Computed values

wurtzite gallium nitride, Fe–Li defect pair (Fe_Ga–Li_Ga), charge -2, spin 5/2, about Cs symmetry, nucleus: N with 1 Fe at 1.88 Å, 2 Ga at 1.88 Å and 1 Li at 2.08 Å, 1.88 Å from the atom with the most spin by HSE06 → isotropic ¹⁴N hfcc 5.45 MHz, dipolar hyperfine coupling T of ¹⁴N (A∥ = A_iso + 2T) 0.89 MHz, ¹⁴N nuclear quadrupole coupling constant -1.37 MHz, EFG asymmetry parameter η 0.84, spin density integrated over the atom's Voronoi cell 0.257 electrons, N_s↑ − N_s↓ in the atom's PAW sphere 0.011 electrons
h-BN (P63/mmc), B on N's site next to interstitial H, at the measured lattice, charge 0, spin 1/2, about Cs symmetry, nucleus: N with 3 B at 1.45 Å, 3.26 Å from the atom with the most spin, mean of 2 alike by r2SCAN on HSE06 geometries (remark: in a test radical the isotropic part was over 25% off the all-electron value) → isotropic ¹⁴N hfcc 2.66 MHz, dipolar hyperfine coupling T of ¹⁴N (A∥ = A_iso + 2T) 0.92 MHz
wurtzite AlN (P63mc), Be on Al's site next to a vacancy of N, charge -1, spin 1/2, about Cs symmetry, nucleus: N with 4 Al at 1.86 to 1.94 Å, 4.78 Å from the atom with the most spin, mean of 2 alike by DD-PBE0 on HSE06 geometries → isotropic ¹⁴N hfcc 25.4 MHz, dipolar hyperfine coupling T of ¹⁴N (A∥ = A_iso + 2T) 1.94 MHz, spin density integrated over the atom's Voronoi cell 0.050 electrons